compound; symmetry; case; method; remark; ΔE_sub [eV]
WTa3O6; R3, no. 146; Mo atom occupying a Ta lattice site (Mo_{Ta}) (site 3 of 3), 1/12 substitution; LDA; doubtful: it includes the strain energy of another functional's geometry; 0.48